Computed values

HfZrO4 (P21/m) by DFT (PBEsol) (remark: doubtful) => hole mass (harmonic mean over directions) 1.820 m_e
ZnTe (F-43m), +3.6% biaxial strain in the (001) plane by WC => hole mass (harmonic mean over directions) 0.133 m_e [measured: unstrained ZnTe (zincblende, F-43m): hole mass = 0.6 m_e]
ordered ZnS0.2Se0.4Te0.4 (No. 160), +2.4% [11-20] uniaxial strain by PBE+D3(BJ) (remark: doubtful: the gap is so narrow that the bands may be inverted) => hole mass (harmonic mean over directions) 0.177 m_e
ordered PbHgS0.5Se1.5 (No. 6) by PBE+SOC (remark: doubtful) => hole mass (harmonic mean over directions) 0.565 m_e
ordered Ga0.125Al0.875As0.5Sb0.5 (No. 8) by DFT (PBEsol) => hole mass (harmonic mean over directions) 0.192 m_e
Sn3TiS3Se5 (No. 156), ε_biax = +0.5% in the (0001) plane by PBE+D3(BJ) (remark: doubtful: the gap is so narrow that the bands may be inverted) => hole mass (harmonic mean over directions) 0.819 m_e
potassium bismuth hafnium oxide KBiHf2O6 (No. 25) by DFT (PBE) (remark: doubtful) => hole mass (harmonic mean over directions) 1.732 m_e
lanthanum yttrium oxide LaY3O6 (No. 146), ε_biax = +2.4% in the (0001) plane by DFT (PBEsol) => hole mass (harmonic mean over directions) 2.132 m_e, energy relative to the unstrained cell 14.94 meV/atom, mean in-plane stress, positive in tension 6.816 GPa
ordered Mg0.25Cd0.5Zn0.25Te (No. 8), applied [100]–[010] shear of +4.5% by DFT (PBEsol) => hole mass (harmonic mean over directions) 0.222 m_e, energy relative to the unstrained cell 2.337 meV/atom, shear stress 0.511 GPa
RbOH (No. 63), applied [010]–[001] shear of +4.5% by r2SCAN meta-GGA => hole mass (harmonic mean over directions) 2.035 m_e, energy relative to the unstrained cell 0.570 meV/atom, shear stress 0.253 GPa
ZnK4PAs (No. 160) by DFT (PBE) (remark: doubtful) => hole mass (harmonic mean over directions) 2.267 m_e
ordered Si0.5Ge0.5 (No. 156) by DFT-LDA => hole mass (harmonic mean over directions) 0.168 m_e
ordered Hf0.25Zr0.75O2 (No. 71) by DFT-LDA => hole mass (harmonic mean over directions) 1.992 m_e
rock-salt RbBr (Fm-3m), at 3 GPa by r2SCAN meta-GGA => hole mass (harmonic mean over directions) 1.212 m_e
TiFeBiPbO6 (No. 44) by r2SCAN meta-GGA => hole mass (harmonic mean over directions) 0.546 m_e, largest spin moment on one atom 4.022 μB
indium gallium aluminum nitride In2GaAl3N6 (No. 156) by DFT (PBE) => hole mass (harmonic mean over directions) 0.663 m_e, shear modulus (Hill average) 83.63 GPa, Young's modulus (Hill average) 213.5 GPa, elastic constant C11 275.8 GPa, elastic constant C12 102.8 GPa
magnesium tin oxide MgSn5O6 (No. 8) by PBE+D3(BJ) => hole mass (harmonic mean over directions) 0.875 m_e
ordered Mg0.75Cd0.25Ge0.5Si0.5N2 (No. 1) by mBJ => hole mass (harmonic mean over directions) 1.351 m_e
ordered Sb2S1.5Se1.5 (No. 11), ε_biax = +0.5% in the (001) plane by PBE+D3(BJ) => hole mass (harmonic mean over directions) 0.513 m_e, energy relative to the unstrained cell 0.308 meV/atom, mean in-plane stress, positive in tension 0.419 GPa
rutile HfO2 (P42/mnm) by GLLB-SC => hole mass (harmonic mean over directions) 2.372 m_e
ordered Ge0.5Si0.5O2 (No. 82) by DFT (PBE) (remark: doubtful) => hole mass (harmonic mean over directions) 5.347 m_e
MoSTe, 2D sheet, uniaxially strained by -1% along a shortest lattice vector by r2SCAN meta-GGA => hole mass (harmonic mean over directions) 4.425 m_e, energy relative to the unstrained cell 1.129 meV/atom, uniaxial stress, positive in tension -1.108 N/m
ordered In0.5Ga0.375Al0.125N (No. 81), ε_biax = +3% in the (001) plane by DFT (PBEsol) => hole mass (harmonic mean over directions) 0.185 m_e, energy relative to the unstrained cell 12.38 meV/atom, mean in-plane stress, positive in tension 4.912 GPa
lithium lanthanum vanadium oxide LiLaV2O7 (No. 119), +3% strain along the [110] axis, no transverse cell relaxation by PBEsol+U => hole mass (harmonic mean over directions) 1.433 m_e, energy relative to the unstrained cell 8.311 meV/atom, uniaxial stress, positive in tension 7.324 GPa